First-principles data

hafnium tin oxide HfSnO4, (001)-oriented film, ca. 10 Å thick, in the ordered crystal's own setting by r2SCAN -> ionization energy 7.06 eV